Simulation summary

clean Ru(0001), surface Ru atom (bonded to 9 Ru, and to Cl of the adsorbate; level with the adsorbate-free surface's top heavy atom; one of 7 alike) beside the adsorbed product of the step WCl4* → WCl3* + Cl* (earlier: WCl5 dissociates at its bond to Cl), coverage 0.99 × 10¹⁴ cm⁻²; r2SCAN+rVV10 (remark: the product may have lower forms); d_min(Ru–Ru) 2.56 Å; length of the longest ruthenium–ruthenium bond 2.73 Å; d(Ru–Cl_ads) 2.47 Å